formula	case	functional	remark	mean energy of the 2nd-lowest spin-minority W d-like level in the CB above the VB edge [eV]	lower edge of the second-lowest minority-spin W d band in the conduction band relative to the VBM [eV]	top of the second-lowest minority-channel W d-like state in the conduction band above the VB edge [eV]	filling of the second-lowest minority-spin W d level in the conduction band [%]	W-projected weight of the second-lowest minority-spin W d level in the conduction band [%]
rutile GeO2 (P42/mnm) with W on 2.08% of the Ge sites (7.5×10²⁰ cm⁻³)	periodic array of neutral dopants, at the undoped r2SCAN lattice, site symmetry mmm, no spin-orbit coupling	r2SCAN	not checked against measurements; another form is close in energy, and other methods may prefer it; dopant states pin the Fermi level, so the carrier count is an estimate	4.48	4.34	4.65	0.0	65